Simulation summary

ωB97M-V//ωB97X-D3(BJ) gives the protonolysis reaction AlH(CH3)F(g) + HF(g) → AlHF2(g) + CH4(g) a heat of reaction ΔH at 298 K of -181.2 kJ mol⁻¹, a reaction Gibbs energy ΔrG at 100 °C and 1 bar of -175.5 kJ mol⁻¹, a reaction Gibbs energy ΔrG at 200 °C and 1 bar of -173.9 kJ mol⁻¹, a reaction Gibbs energy ΔrG at 300 °C and 1 bar of -172.1 kJ mol⁻¹ and a reaction Gibbs energy ΔrG at 400 °C and 1 bar of -170.2 kJ mol⁻¹.